With r2SCAN+rVV10, we obtain for CsPdSe (space group C2/m) a number of electrons in occupied 5p states per Cs atom of 6.0, a centre of gravity of the occupied Cs 5p states with respect to the Fermi energy of -9.31 eV, a number of electrons in occupied 4d states per Pd atom of 9.3, a centre of gravity of the occupied Pd 4d states with respect to the Fermi energy of -2.60 eV, a number of electrons in occupied 4p states per Se atom of 4.8 and a centre of gravity of the occupied Se 4p states with respect to the Fermi energy of -3.09 eV.